crystal, space group, theory, volume per atom [A^3/atom]
BaCu2Sb2, I4/mmm, r2SCAN+rVV10, 23.8